Computed values

| Crystal | Symmetry | Functional | Result |
|---|---|---|---|
| Sr₃PdAs₄ | Immm, orthorhombic | r²SCAN+rVV10 | states at the Fermi level 0.19 per eV per atom |
| TbSF | P4/nmm | DFT-r2SCAN | nearest neighbours (Tb–F) 2.44 Å; nearest neighbours (Tb–S) 2.82 Å |